Crystal  Space group  System  Functional  Remark  Result
zinc oxide ZnO  -  Zn-site Cr, charge +1, spin 3/2, about Cs symmetry, nucleus: Zn with 4 O at 1.96 to 2.04 Å, 3.28 Å from the atom with the most spin, mean of 3 alike  HSE06  the isotropic part lacks core polarization  zinc-67 hyperfine interaction along the principal axis of weakest coupling 2.00 MHz; principal component of A(⁶⁷Zn) with the second-largest absolute value 2.03 MHz; principal component of A(⁶⁷Zn) with the largest absolute value 2.57 MHz
monoclinic HfO2  P2_1/c, #14  defect pair of O-site N and an O vacancy, first O site 3-coordinate by Hf, mean 2.08 Å, second O site 3-coordinate by Hf, mean 2.08 Å, spin-only moments 1 μB (charge +2) and 0 μB (charge +1), charge +1 in a higher-lying local minimum  DD-r²SCAN  one charge is never the lowest (negative U)  mass-weighted atomic displacement between the relaxed +2 and +1 charge states 3.14 amu^½ Å; largest atom displacement on changing charge state, +2/+1 0.14 angstrom
C dangling bond (backed by three C, a C on a Si site of the top layer) with added SH near the interface of SiO2 on the polar faces of 4H-SiC (model 4)  -  depth 1.1 Å in the 4H-SiC, SiO2 on Si-face (0001), interface 1  HISS  one site in one model; a metastable level in HSE06; a lower structure may be missing; its depth differs with its charge; the same calculation in HSE06 missed its lab check  (+1/0) charge transition level above the VBM of 4H-SiC 0.09 eV
wurtzite Zn0.67Mg0.33O:Sc with 12.5% cation-site substitution and 6.25% of cation sites vacant for charge compensation  -  zero pressure, one Zn23Mg16Sc6O48 SQS  r²SCAN+rVV10  -  effective coordination number (ECN) of Zn 3.9; mean bond length around Zn 1.971 angstrom; effective coordination number (ECN) of Mg 4.0; mean bond length around Mg 1.975 angstrom; effective coordination number (ECN) of Sc 4.2; mean bond length around Sc 2.017 angstrom
monoclinic ZrO2  -  defect pair of Zr-site La and Zr-site Ta, lowest-energy configuration for each charge state  DD-r²SCAN  the supercell may bias an open shell's anisotropy; not checked against measurements  lowest eigenvalue of the elastic dipole tensor in charge state -1, with the Fermi level at the VBM (positive for lattice expansion) 9.2 eV; middle principal elastic dipole moment at charge -1, Fermi level at VBM (sign convention: positive expands the crystal) 14.9 eV; highest elastic dipole principal value for the defect with charge -1, Fermi level at the top of the valence band (expansion positive) 19.7 eV
single interstitial P atom in a-Ti47N33O20  -  starting positions at the largest voids, after relaxation, mean over sites  r²SCAN  a learned potential made the glass  QB(P) at the TS of the lowest-Ea hop -0.59 e; atoms-in-molecules (AIM) volume of P at the saddle of the easiest diffusion jump 19.6 Å3; local moment on the P atom at the top of the lowest migration barrier 0 Bohr magnetons; d_min(P–X), X = any atom, at the lowest-energy-barrier saddle point 2.02 angstrom
Cd-doped wurtzite ZnS with Cd on 41.7% of cation sites  -  zero pressure, one Zn28Cd20S48 SQS, single-domain state  LDA  not checked against measurements  piezoelectric tensor component d33 4.3 pm/V; piezoelectric tensor component d31 -2.5 pm/V; piezoelectric tensor component d15 -6.6 pm/V; d33,f (clamped film, along c) 2.37 pm/V
α-cristobalite SiO2(101) with a single-silanol density of 4.9 nm⁻²  -  band of the torsion of OH bonded to Si (mixed with the bend of OH bonded to Si; the higher in wavenumber of 2 such; one mode per cell) at the reacting site after the step Hf-O-H* + SiH(NMe2)3 → Hf-O-SiH(NMe2)2* + HNMe2 (earlier: HfCl4 binds at O-H and loses Cl as HCl, then H2O replaces the grafted group's Cl with OH, releasing HCl (three times)), cell covering 1.6 square nanometres  r²SCAN+rVV10  not checked against measurements; the product may have lower forms  infrared intensity I⊥ (per cell, field perpendicular to the surface plane) 12 km/mol
single N atom inserted into amorphous Ta4N  -  mean across models, saddle point controlling the easiest unbounded migration path  r²SCAN  a learned potential made the glass  first-neighbour distance of N 1.99 angstrom; Nc of N 4.7
zinc-blende BN  -  B-site Zn, spin-polarized, total moment 1 μB at charge state 0 and 0 μB at charge state -1  HSE06  such values missed their lab check  free-to-bound emission linewidth at 0 K (electron capture in charge state 0) 0.52 eV
MoCl5 adsorbed on bare Si0.5Ge0.5(100), with buckled dimers (p(2×2))  -  coverage 0.82 per nm², intact  HSE06-D3//r²SCAN+rVV10  the same calculation in r2SCAN+rVV10 missed its lab check; the gap nearly closes, so it's sensitive to the cell and method; one random arrangement of the alloy; at best metastable, as a reacted form is lower in r2SCAN+rVV10  E_ads (negative for stable adsorption) -3.57 eV
gas-phase dissociative electron attachment e⁻ + MnCp(CO)(NH3) → MnCp(NH3)⁻ (as loosely held pieces) + CO  -  -  B2GP-PLYP-D3(BJ)//ωB97X-D3(BJ)  not checked against measurements; a ground state's spin is unsure; spin-contaminated  0 K thermochemical limit for the reaction -0.12 eV
the reaction CH3OH* → CH3* + OH* on Rh(111) precovered with 1.3 hfac per nm²  -  1.57 nm² cell, hfac: hexafluoroacetylacetonate  r²SCAN+rVV10//rev-vdW-DF2  the same calculation in rev-vdW-DF2 missed its lab check on clean surfaces' barriers; the barrier may be too high, as the path starts above the reactants' lowest state; the slab's lower magnetic state isn't used; the clean surface's cell may differ in width  difference in gas-referenced transition-state energy between the covered and clean surfaces (covered − clean) -0.17 eV
Ga-Zn-O in the amorphous phase (Ga:Zn at. ratio 2:1)  -  Ga atom (neighbours O at 1.83, 1.84, 1.91, 1.92 and 2.32 Å; nearest metal Zn at 3.08 Å; 4.8 Å from the defect) at an O vacancy holding one H (charge 0; as H on metal; the missing O was bonded to 2 Ga and 2 Zn; nearest metals Zn at 1.9 Å, Ga at 2.0 Å, Zn at 2.4 Å, Ga at 2.4 Å and Zn at 3.4 Å)  LAK on r²SCAN geometries  a learned potential made the glass; it may ionize in a larger cell; this form is never the stable one in HSE06  integrated s spin density within the atom's PAW sphere 0.006 electrons; np↑ − np↓ within the atomic PAW sphere 0.005 electrons; nd↑ − nd↓ in the atom's PAW sphere 0.001 electrons
AlCl4* → AlCl3* + Cl* step on a θ-CuAl2(101) slab with mixed Al/Cu termination  -  -  harmonic transition-state theory on optB88-vdW//rev-vdW-DF2  the same calculation in rev-vdW-DF2 missed its lab check on barriers  200 °C forward rate constant, log10(k/s⁻¹) 11.1; 300 °C forward rate constant, log10(k/s⁻¹) 11.3; 400 °C forward rate constant, log10(k/s⁻¹) 11.4; log10 of the site-normalized backward rate constant in s⁻¹ at unit coverages, 300 °C 6.7
zircon-type HfSiO4  -  Hf-site Ti, spin-polarized, total moment 1 μB at charge state -1 and 2 μB at charge state -2  DD-r²SCAN  the carrier changes its orbital on the way; from an extrapolated curve; such barriers missed their lab check, and real ones can be far lower  classical barrier for electron capture at charge state -1 (configuration-coordinate diagram) 0.02 eV
Al- and Mo-codoped o-HfO2 (Pca2₁), Al at 6.25% and Mo at 3.12% of the cation sublattice  -  zero pressure, single Hf29Al2MoO64 SQS realization, uniform (no nucleation or domain walls) switching via Pbcm with through-plane O displacement past the cations  r²SCAN+rVV10  -  volume per cation site at the transition state 32.04 Å3; theoretical band-gap energy (at the transition state) 2.22 eV
ZrSiO4  I41/amd  vacancy of O next to a vacancy of Si, charge -3, spin 1/2, about Cs symmetry, nucleus: O with 1 Si at 1.62 Å and 2 Zr at 2.15 to 2.25 Å, 2.15 Å from the atom with the most spin  r²SCAN on HSE06 geometries  in a test radical the isotropic part was over 25% off the all-electron value  Fermi contact hyperfine coupling a_iso of ¹⁷O -34.9 MHz; uniaxial hyperfine constant b of the oxygen-17 nucleus (A∥ = a + 2b) -1.72 MHz
cassiterite (SnO2)  -  Sn-site Ag, spin-polarized, total moment 2 μB at charge state -1 and 1 μB at charge state -2  HISS  -  mass-weighted atomic displacement between the relaxed -1 and -2 charge states 1.54 amu^½ Å; largest atom displacement on changing charge state, -1/-2 0.19 angstrom
In-Ga-O in the amorphous phase (In:Ga at. ratio 1:2)  -  O atom (bonded to 1 In and 3 Ga at 1.85 to 2.50 Å), defect-free, melt-quenched sample 3  r²SCAN with semicore states  such values missed their lab check; a learned potential made the glass; the sign means little, as η is near 1  ¹⁷O quadrupolar coupling constant C_Q -2.67 MHz
Zr segregant at the coincidence interface between Ir(111) and β-Si3N4(0001)  -  1 solute per 1.60 nm², 25:3 surface unit cell match, twist angle 30°, Si3N4 strain 3.2% and 3.2%  PBEsol  the same calculation in r2SCAN missed its lab check; an idealized interface, with no sites tried inside the Si3N4; the fracture surfaces are metastable; includes a transfer of charge that parted faces wouldn't have  change in ideal work of separation per segregant atom, Rice-Wang thermodynamic model, segregant on the Si3N4 fracture surface (negative if embrittling) 2.25 eV
c-In2O3  -  O-site C, spin-polarized, total moment 1 μB at charge state +5 and 0 μB at charge state +4, not the lowest-energy structure but a metastable one at charge state +4  HISS  it has rearranged away from the named sites; one charge is never the lowest (negative U); the same atoms are lower as another defect; an unsure charge correction; such values missed their lab check  structural relaxation energy of the q = +5 state from the atomic positions of the q = +4 state 1.01 eV; Huang–Rhys factor S for relaxation in charge state +5 from the geometry of charge state +4 54; effective phonon energy at charge +5, +5/+4 configuration coordinate 15 meV; effective phonon energy at charge +4, +5/+4 configuration coordinate 17 meV
pristine W(110)  -  C atom (bonded to 2 H and 2 C) of intact adsorbed butanal, adsorption density 0.88 nm⁻²  r²SCAN on r²SCAN+rVV10 geometries  -  Bader charge on C in the ground state 0.10 e; Bader charge of C with the core hole (hole charge included) -1.06 e; screening electrons gained by the adsorbate with the core hole (Bader count, which overstates charge transfer) 0.45
amorphous InGaZnO4 with 6.9 OH groups/nm²  -  N atom (in C2H7NSi; bonded to 2 C and Si; accepting an H bond from O) of the adsorbed product of the step O-H* + O-SiH(NMe2)2* → (O)2SiH(NMe2)* + HNMe2 (earlier: SiH(NMe2)3 binds at O-H and loses NMe2 as HNMe2), adsorption density 0.86 nm⁻²  r²SCAN ΔSCF on r²SCAN+rVV10 geometries  not checked against measurements; one small patch, and a learned potential made the glass; the surface is metastable, as it has a lower form; the product may have lower forms  N 1s BE shift relative to N coordinated to 2 C and one Si in tris(dimethylamino)silane (TDMAS) vapor -0.65 eV; N 1s BE shift (initial-state only, vs. N bound to 2 C and Si in (Me2N)3SiH gas) 0.35 eV; final-state (screening) part of the N 1s shift relative to N bonded to 2 C and Si in gaseous SiH(NMe2)3 -1.00 eV
wurtzite GaN  P63mc  interstitial Fe, charge +1, 3 unpaired electrons, no free-carrier scattering, 1e20 defects/cm³  HSE06 (partly with r²SCAN force constants) + T-matrix and Boltzmann transport  the same calculation in r2SCAN missed its lab check on dopants that give free carriers; the defect's scattering is probably a little low; leaves out scattering by the defect's spin or reorientation  average phonon-defect scattering rate at 1 THz due to force-constant changes only 0.074 ns⁻¹; average phonon-defect scattering rate at 1.5 THz due to force-constant changes only 0.43 ns⁻¹; average phonon-defect scattering rate at 2 THz due to force-constant changes only 1.7 ns⁻¹; average phonon-defect scattering rate at 3 THz due to force-constant changes only 16 ns⁻¹; average phonon-defect scattering rate at 4 THz due to force-constant changes only 120 ns⁻¹; average phonon-defect scattering rate at 6 THz due to force-constant changes only 95 ns⁻¹
acid hydrolysis of the Si–Ge bond in the SiGe cluster model SiH(GeH3)(OH)-GeH3 by aqueous H3O⁺  -  1 M etchant, +3 explicit H2O, direct reaction, no adduct formed  PBE0-D3(BJ)/SMD//B3LYP-D4  this method missed its lab check; probably too high, as the hydronium must stay beside the bond; ωB97M-V's barriers for Ge and SiGe are far above those from measured etch rates  Gibbs free energy of activation ΔG‡ at 25 °C for the greatest climb from the reactants or any previously reached minimum 135.6 kJ mol⁻¹; log10 of the Eyring rate constant per bond (s⁻¹) at 25 °C and 1 M etchant -11.0
cubic La2O3  Ia-3  Sb on La's site, on the 8a site with 6 O neighbours at a mean 2.45 Å  r²SCAN  -  dNN(Sb–O) at q = +2 2.05 angstrom; magnitude of the Sb displacement from its lattice site for defect charge +2 0.01 angstrom; dNN(Sb–O) at q = 0 2.05 angstrom; magnitude of the Sb displacement from its lattice site for defect charge 0 0.32 angstrom; dNN(Sb–O) at q = -2 2.28 angstrom; magnitude of the Sb displacement from its lattice site for defect charge -2 0.90 angstrom
Si(100)-(2×1) with coadsorbed OH and H (one pair per dimer, all OH along one edge of the dimer row)  -  band of the Si-O stretch of O bonded to Mo and Si (mixed with the antisymmetric Mo-O stretch of O bonded to Mo and Si; the lower in wavenumber of 2 such; one mode per cell) at the reacting site after the step O-H* + O-MoO2Cl* → (O)2MoO2* + HCl (earlier: MoO2Cl2 binds at O-H and loses Cl as HCl), cell covering 1.2 square nanometres  r²SCAN+rVV10  the product may have lower forms  avg. bond length (stretching bonds) 1.685 angstrom; longitudinal Cartesian force constant between the bonded atoms 18.0 eV/Å²; share of the assigned vibration in the band 72 %
bare Ta(110)  -  surface Ta atom (bonded to 10 Ta, and to C and O of the adsorbate; 0.1 Å above the adsorbate-free surface's top heavy atom) beside intact adsorbed acetic acid, coverage 0.81 per nm²  r²SCAN ΔSCF on r²SCAN+rVV10 geometries  at best metastable, as a reacted form is lower  Ta 4f7/2 core-level binding energy (CLBE, Fermi-level reference, aligned to one measured peak) 22.17 eV; Ta 4f7/2 binding energy shift relative to the substrate peak 0.61 eV; initial-state contribution to the Ta 4f7/2 core-level shift relative to the substrate peak 0.67 eV; final-state contribution to the Ta 4f7/2 core-level shift relative to the substrate peak -0.06 eV
formation of AlCl2* and CH3CH(CH2)CH3* from Al(CH3CH(CH2)CH3)Cl2* on the NiAl(100) surface terminated by aluminum  -  -  harmonic transition-state theory on r²SCAN+rVV10//rev-vdW-DF2  the same calculation in rev-vdW-DF2 missed its lab check on barriers; the barrier may be far too high, as the top wasn't joined to the reactant; no saddle, as the path falls straight to the products  200 °C forward rate constant, log10(k/s⁻¹) 6.1; 300 °C forward rate constant, log10(k/s⁻¹) 7.2; 400 °C forward rate constant, log10(k/s⁻¹) 8.0; log10 of the site-normalized backward rate constant in s⁻¹ at unit coverages, 300 °C 7.4; log10 of the reaction probability per gas-surface collision at 300 °C 0.0
one Pb atom on suspended graphene with a V2 defect whose 4 dangling-bond atoms are exchanged alternately for N and O  -  as adsorbed, periodic sheet model with 70 atoms  r²SCAN+rVV10  -  work function on the side with the atom 3.39 eV
interstitial-type O defect near the boundary of non-crystalline HfO2 on non-crystalline In2O3  -  d = 2.5 Å from interface 1 into a-HfO2, first shell: 2 Hf / 1 O (charge +2), 3 Hf (charge -2)  HSE06  one site in one model; the defect moves or rebonds away from this site; this method missed its lab check  isotropic 17O hyperfine parameter at the most spin-polarized atom in charge state -1 -50.4 MHz